With DFT-HSE06, we obtain for AlB2N2P in P3m1 (at 4 GPa) a mean atomic volume of 9.2 Å3/atom.
Calculations on C28H24N2O4S4 in P-1 (at 2 GPa) with PET-MAD-S 1.6+D3(BJ) (machine-learned potential) yield a lowest zone-centre optic mode frequency (negative when imaginary) of 56.95 cm^-1.
Calculations on Mn3Co2PtIr2 in No. 42 with PBEsol+DMFT (remark: not the ground state) yield a largest lasting magnetic moment of any d shell in the paramagnetic regime of 2.628 μB and a largest equal-time local magnetic moment of any d shell of 3.091 μB.
Calculations on Ni5SnSb in No. 123 with DFT-PBEsol yield a formation energy of -0.16 eV atom⁻¹.
With r2SCANh, we obtain for ZnCdHg3S2Te3 in No. 6 a computed min. direct gap of 0.220 eV.
With PBE0-1/3, we obtain for Mg2AuInS4 in I-42m a computed min. direct gap of 3.434 eV.
Calculations on HfZrPtCo in No. 216 with WC yield a computed band gap Eg of 0.00 eV.
Calculations on C4H6Cl10Ge4 in No. 2 (+1% uniaxial strain parallel to [010]) with r2SCAN+D3(BJ)-ATM yield a computed min. direct gap of 4.438 eV.